DFT results

With DFT (PBEsol), we obtain for wurtzite Al0.75Sc0.25N with La on 8.33% of the cation sites ((0001) film at +1% biaxial strain, one quasi-random Al32Sc12La4N48 cell, single domain) (remark: not checked against measurements) a C11 of 248 GPa, a C12 of 130 GPa, a C13 of 117 GPa, a C33 of 195 GPa and a C44 of 82 GPa.
With r2SCAN+rVV10, we obtain for wurtzite AlN with 8.33% Ca and 8.33% Si on the cation sublattice ((0001) thin film under -2% biaxial strain, one quasirandom Al40Ca4Si4N48 supercell, monodomain state) (remark: not checked against measurements) a C11 of 388 GPa, a C12 of 157 GPa, a C13 of 115 GPa, a C33 of 382 GPa and a C44 of 94 GPa.
With r2SCAN+rVV10, we obtain for Pca2₁ HfO2 with 6.25% Pr on cation sites, compensated by vacancies on 1.56% of O sites (zero stress, single Hf30Pr2O63 SQS, single domain, axis 1 ∥ long axis, axis 3 ∥ P (fluorite reference)) (remark: not checked against measurements) a C11 of 373 GPa, a C22 of 382 GPa, a C33 of 379 GPa, a C23 of 127 GPa, a C13 of 114 GPa and a C12 of 145 GPa.
With HSE06 hybrid DFT, we obtain for Ce-doped o-ZrO2 (Pca2₁) at 6.25% of the cation sites, with the dopants layered in successive adjacent cation planes perpendicular to b (σ = 0, Zr30Ce2O64 simulation cell, monodomain, direction 1 = longest axis, direction 3 = +P defined from the fluorite structure) (remark: not checked against measurements) a C11 of 339 GPa, a C22 of 397 GPa, a C33 of 390 GPa, a C23 of 131 GPa, a C13 of 100 GPa and a C12 of 133 GPa.